near-interface oxygen vacancy in a-Y2O3/a-SiO2, layer: amorphous SiO2, distance from interface 1: 1.3 Å, bonded atoms: 2 Si + 1 Y by hybrid DFT (HSE06) (remark: one site in one model; includes a wider rearrangement of the stack; not converged with the cell's size; this method missed its lab check) -> +2/0 CTL referenced to the VBM of amorphous Y2O3 2.31 eV, (+2/0) charge transition level below the CBM of amorphous Y2O3 2.85 eV, +2/0 CTL referenced to the VBM of amorphous SiO2 3.72 eV, (+2/0) charge transition level below the CBM of amorphous SiO2 3.75 eV